PET-OMAD-S (machine-learned potential) predicts that Na2MgSnSe4 (I-4) has a volume per atom of 28.6 Å³ per atom.
PBEsol gives Ce2Ru2Al (Cmce) a volume per atom of 19.6 Å³ per atom.
PBEsol gives Sr3STeSe (P2/m) a volume per atom of 30.8 Å³ per atom.
EAM (force field) predicts that Pt2AuAg3 (P-3m1) has a volume per atom of 15.9 Å³ per atom.
MACE-MPA-0 (machine-learned potential) gives strontium orthogermanate (Fddd) a volume per atom of 16.6 Å³ per atom.
PET-OMat-S (machine-learned potential) predicts that Co4Pd3 (Immm) has a volume per atom of 12.9 Å³ per atom.
MACE-MPA-0 (machine-learned potential) gives HfVTa4Si4 (P4/m) a volume per atom of 15.4 Å³ per atom.
PBEsol gives YZr2N3 (P-3m1) a volume per atom of 12.5 Å³ per atom.